First-principles data

r2SCAN meta-GGA predicts that Ca2MnBiO6 in C2/m, #12 (-2.4% uniaxial strain along [010]) has a density of states within about 0.2 eV of the Fermi level of 0.187 states/eV per atom, a spin polarisation near the Fermi level of 5.07 %, a largest spin moment on one atom of 2.913 μB, an energy relative to the unstrained cell of 4.659 meV/atom and a uniaxial stress, positive in tension of -4.761 GPa.

SG4 gives La4Al2O in I4/mmm, #139 (+1.2% shear strain between [110] and [001]) a density of states within about 0.2 eV of the Fermi level of 0.904 states/eV per atom.